Within DFT (r2SCAN), ordered Hf0.25Ti0.75C in Pm-3m, No. 221 is found to have a density of 7.12 g/cm³, an energy above competing phases of 54 meV/atom, a cohesive energy of 7.31 eV/atom and a states at Fermi level of 0.11 per eV per atom.

Cd2MgSe3 in Imm2, No. 44 was studied in r2SCAN+rVV10, where its density equals 4.88 g/cm³, its energy above competing phases equals 9 meV/atom and its cohesive energy equals 3.06 eV/atom.

In8As6Te3 in Cm, No. 8 was studied in r2SCAN+rVV10, where its density equals 5.67 g/cm³, its energy above competing phases equals 4 meV/atom and its cohesive energy equals 3.14 eV/atom.

Within r2SCAN+D4, Pt3Bi2Te4 in P-3m1, No. 164 is found to have a density of 10.91 g/cm³, an energy above competing phases of 9 meV/atom and a states at Fermi level of 0.35 per eV per atom.

BeZnS2 in F-43m, No. 216 was studied in DFT (r2SCAN), where its density equals 3.38 g/cm³, its energy above competing phases equals 51 meV/atom and its cohesive energy equals 3.85 eV/atom.

AlGaTbNdO6 in P-1, No. 2 was studied in hybrid DFT (HSE06), where its density equals 7.58 g/cm³ and its energy above competing phases equals 34 meV/atom.

Within DFT (r2SCAN), Pd4BaSi4 in I4/m, No. 87 is found to have a density of 6.68 g/cm³, a cohesive energy of 4.71 eV/atom and a states at Fermi level of 0.56 per eV per atom.

Ge2SeS3 in P42/nmc was studied in r2SCAN+rVV10, where its density equals 3.72 g/cm³, its energy above competing phases equals 21 meV/atom and its cohesive energy equals 3.70 eV/atom.

SiS2F12 in R-3, No. 148 was studied in r2SCAN+rVV10, where its density equals 2.74 g/cm³, its energy above competing phases equals 16 meV/atom and its cohesive energy equals 3.78 eV/atom.

Within DFT (r2SCAN), GaCo3FeTi2Ge in R3m, No. 160 is found to have a density of 7.97 g/cm³, an energy above competing phases of 41 meV/atom, a cohesive energy of 4.81 eV/atom and a states at Fermi level of 0.28 per eV per atom.

Within DFT (r2SCAN), magnesium metasilicate in Pbcn, No. 60 is found to have a density of 3.10 g/cm³, an energy above competing phases of 6 meV/atom and a cohesive energy of 6.04 eV/atom. Experimentally, it has a density of 3.1 g/cm³ (protoenstatite, 293 K).

CaMgMo6Se8 in P-1 was studied in DFT (r2SCAN), where its density equals 6.05 g/cm³, its energy above competing phases equals 24 meV/atom and its cohesive energy equals 4.49 eV/atom.

MnNb15C16 in Im-3m, No. 229 was studied in DFT (PBEsol), where its density equals 7.82 g/cm³, its energy above competing phases equals 63 meV/atom and its states at Fermi level equals 0.41 per eV per atom.

Within DFT (r2SCAN), VTi3C4 in Pm-3m, No. 221 is found to have a density of 5.11 g/cm³, an energy above competing phases of 28 meV/atom and a states at Fermi level of 0.29 per eV per atom.

PtTiSi in F-43m, No. 216 was studied in DFT (PBEsol), where its density equals 9.03 g/cm³ and its energy above competing phases equals 94 meV/atom.

Within r2SCAN+rVV10, BiLi7S2 in I4_1md, No. 109 is found to have a density of 3.19 g/cm³, an energy above competing phases of 48 meV/atom and a cohesive energy of 3.11 eV/atom.

Al2Au5Re2Si2 in I4/mmm, No. 139 was studied in DFT (r2SCAN), where its density equals 14.49 g/cm³, its energy above competing phases equals 6 meV/atom, its cohesive energy equals 4.74 eV/atom and its states at Fermi level equals 0.19 per eV per atom.

Within DFT (r2SCAN), Mo4NbB5 in I4_1/a, No. 88 is found to have a density of 8.40 g/cm³, an energy above competing phases of -2 meV/atom, a cohesive energy of 6.59 eV/atom and a states at Fermi level of 0.34 per eV per atom.

LaMgGe in P4/nmm (no spin) was studied in DFT (r2SCAN), where its density equals 5.27 g/cm³, its cohesive energy equals 3.85 eV/atom and its states at Fermi level equals 1.088 per eV per atom.

Within DFT (r2SCAN), BiHf7Zr8O32 in Cmm2 (no spin) is found to have a density of 8.19 g/cm³ and a cohesive energy of 7.37 eV/atom.

Sn3Mg2O8 in P-1, No. 2 was studied in DFT (r2SCAN), where its density equals 5.83 g/cm³, its energy above competing phases equals 76 meV/atom and its cohesive energy equals 4.90 eV/atom.

Within r2SCAN+rVV10, AgBa2Li3Te4 in Pmc2_1, No. 26 is found to have a density of 5.24 g/cm³, an energy above competing phases of 12 meV/atom and a cohesive energy of 3.63 eV/atom.

ordered Ge0.25Si0.75 in I-42d, No. 122 was studied in r2SCAN+rVV10, where its density equals 3.16 g/cm³, its energy above competing phases equals 6 meV/atom and its cohesive energy equals 4.62 eV/atom.

Within DFT (r2SCAN), Pd6K2Si in Fm-3m, No. 225 is found to have a density of 7.52 g/cm³, an energy above competing phases of 128 meV/atom, a cohesive energy of 3.61 eV/atom and a states at Fermi level of 0.31 per eV per atom.

Within r2SCAN+rVV10, Cu2CdSnSe3S in Cm is found to have a density of 5.58 g/cm³, an energy above competing phases of 15 meV/atom and a cohesive energy of 3.47 eV/atom.

Within DFT (r2SCAN), ZnCd3Ti11Mg6CsB30 in P3m1, No. 156 is found to have a density of 4.61 g/cm³, an energy above competing phases of 56 meV/atom, a cohesive energy of 5.57 eV/atom and a states at Fermi level of 0.17 per eV per atom.

Sn2Ru2Hf3 in I4/mmm, No. 139 was studied in DFT (r2SCAN), where its density equals 11.46 g/cm³, its energy above competing phases equals 159 meV/atom, its cohesive energy equals 5.93 eV/atom and its states at Fermi level equals 0.76 per eV per atom.

Within DFT (r2SCAN), MnSiAsSe in I4/m, No. 87 is found to have a density of 3.79 g/cm³, an energy above competing phases of 263 meV/atom, a cohesive energy of 3.59 eV/atom and a states at Fermi level of 0.29 per eV per atom.

Within r2SCAN+rVV10, Sc2PbS4 in Fd-3m, No. 227 is found to have a density of 4.11 g/cm³, an energy above competing phases of 94 meV/atom and a cohesive energy of 5.08 eV/atom. Measurements on Sc2PbS4 (orthorhombic) find a density of 4.711 g/cm³ (X-ray density).

InAg3 in P6_3/mmc, No. 194 was studied in DFT (r2SCAN), where its density equals 9.92 g/cm³, its cohesive energy equals 2.81 eV/atom and its states at Fermi level equals 0.311 per eV per atom.

Within DFT (r2SCAN), Bi6Al5IrTe6O36 in P321 is found to have a density of 7.15 g/cm³, an energy above competing phases of 12 meV/atom and a cohesive energy of 4.57 eV/atom.

Within DFT (r2SCAN), ordered Hf0.2Ti0.8N in I4/m, No. 87 is found to have a density of 7.32 g/cm³, an energy above competing phases of 24 meV/atom, a cohesive energy of 6.82 eV/atom and a states at Fermi level of 0.43 per eV per atom.